In5 P2 Sb3 [No. 44]
functional: HSE06
theoretical smallest direct gap: 0.303 eV